DFT results

MgPdZn (Cmcm) was studied in DFT-r2SCAN, where its quadrupole coupling size (Pd) equals 66.2 MHz, its highest NQR line (Pd) equals 19.1 MHz, its field gradient Vzz (Zn) equals -2.71 ×10²¹ V/m², its field gradient's asymmetry (Zn) equals 0.23, its quadrupole coupling size (Zn) equals 7.99 MHz and its highest NQR line (Zn) equals 2.37 MHz. K2ThBr4Cl2 (C2/m) was studied in r2SCAN+rVV10, where its quadrupole coupling size (Th) equals 975 MHz, its highest NQR line (Th) equals 276 MHz, its field gradient Vzz (Br) equals -3.40 ×10²¹ V/m², its field gradient's asymmetry (Br) equals 0.78, its quadrupole coupling size (Br) equals 25.3 MHz and its highest NQR line (Br) equals 13.9 MHz. Within DFT-r2SCAN, MgNiIn4 (Cmcm) is found to have a quadrupole coupling size (Ni) of 3.44 MHz and a highest NQR line (Ni) of 1.85 MHz. Ba2SbAs2 (P4/mbm) was studied in r2SCAN+rVV10, where its quadrupole coupling size (Sb) equals 623 MHz, its highest NQR line (Sb) equals 187 MHz, its field gradient Vzz (As) equals -28.2 ×10²¹ V/m², its field gradient's asymmetry (As) equals 0.29, its quadrupole coupling size (As) equals 212 MHz and its highest NQR line (As) equals 108 MHz. Ti2Ta6V (C2/m) was studied in DFT-r2SCAN, where its quadrupole coupling size (V) equals 1.11 MHz and its highest NQR line (V) equals 0.219 MHz. Within DFT-r2SCAN, Sr2Pt6GaGe (C2/m) is found to have a quadrupole coupling size (Ga) of 47.6 MHz, a highest NQR line (Ga) of 23.9 MHz, a field gradient Vzz (Ge) of -9.86 ×10²¹ V/m², a field gradient's asymmetry (Ge) of 0.00, a quadrupole coupling size (Ge) of 46.7 MHz and a highest NQR line (Ge) of 7.79 MHz. Within DFT-r2SCAN, Sc3RuGa3Si2 (P-62m) is found to have a quadrupole coupling size (Ru) of 36.4 MHz, a highest NQR line (Ru) of 10.9 MHz, a field gradient Vzz (Ga) of -9.70 ×10²¹ V/m², a field gradient's asymmetry (Ga) of 0.39, a quadrupole coupling size (Ga) of 40.1 MHz and a highest NQR line (Ga) of 20.6 MHz. Within r2SCAN+U, CeGd2TaO7 (Cmcm) is found to have a quadrupole coupling size (Ta) of 2181 MHz and a highest NQR line (Ta) of 461 MHz. Within DFT-r2SCAN, Nd3CoGaS7 (P63) is found to have a quadrupole coupling size (Ga) of 1.31 MHz and a highest NQR line (Ga) of 0.659 MHz. Within r2SCAN+rVV10, Rb2KVS4 (Pmmn) is found to have a quadrupole coupling size (K) of 1.32 MHz, a highest NQR line (K) of 0.661 MHz, a field gradient Vzz (V) of 1.19 ×10²¹ V/m², a field gradient's asymmetry (V) of 0.49, a quadrupole coupling size (V) of 1.49 MHz and a highest NQR line (V) of 0.311 MHz. CuMnTe2 (P-4m2) was studied in r2SCAN+rVV10, where its quadrupole coupling size (Mn) equals 4.58 MHz, its highest NQR line (Mn) equals 1.37 MHz, its field gradient Vzz (Te) equals -1.13 ×10²¹ V/m² and its field gradient's asymmetry (Te) equals 0.56. Within DFT-r2SCAN, Sr6CaMg2 (C2/m) is found to have a quadrupole coupling size (Mg) of 1.57 MHz and a highest NQR line (Mg) of 0.464 MHz. Within DFT-r2SCAN, InGaS3 (P61) is found to have a quadrupole coupling size (Ga) of 12.4 MHz and a highest NQR line (Ga) of 6.82 MHz. C10H8Br2CdCl2N2 (P21/c) was studied in r2SCAN+rVV10, where its quadrupole coupling size (Cl) equals 70.6 MHz and its highest NQR line (Cl) equals 35.4 MHz. Within r2SCAN+rVV10, Cu2C4N2H3SCl (P-1) is found to have a quadrupole coupling size (Cl) of 8.52 MHz and a highest NQR line (Cl) of 4.31 MHz. Within r2SCAN+U, Ba2LaCu2NbO8 (I4/mcm) is found to have a quadrupole coupling size (La) of 43.9 MHz, a highest NQR line (La) of 9.40 MHz, a field gradient Vzz (Cu) of -12.4 ×10²¹ V/m², a field gradient's asymmetry (Cu) of 0.00, a quadrupole coupling size (Cu) of 66.1 MHz and a highest NQR line (Cu) of 33.1 MHz.